Simulation summary

We ran DD-RSH-CAM on Se-site P (PSe) (next to 3 Cd and 1 Zn) in monoclinic Cd3Zn5S5Se3 in Pm, no. 6 (site fraction 1/6) (remark: doubtful) and found that its calculated widest gap near the Fermi level is 1.611 eV, its net spin moment of the cell is 0.000 μB and its largest spin moment on one atom is 0.000 μB.
We ran mBJ on RuSi7Ge8 in Cm (close pair) and found that its calculated widest gap near the Fermi level is 0.416 eV and its calculated gap between filled and empty levels is 0.416 eV.